PBEsol run on ScNiC2 (P4/nmm, #129) finished: volume = 10 Å³ per atom
TASK run on TlErS2 (P63/mmc) finished: net moment = 0.7 μB per atom
rVV10 run on C18H10Cl2O2S2 (P-1, #2), 2 GPa (remark: doubtful) finished: mean electron mass = 4.56 electron masses
PBEsol run on TaNbCo4Mo2 (P-4m2, #115), at the lattice parameters of TaNbW4Mo2 finished: density of states within about 0.2 eV of the Fermi level = 1.940 states/eV per atom, spin polarisation near the Fermi level = -21.91 %, largest spin moment on one atom = 1.887 μB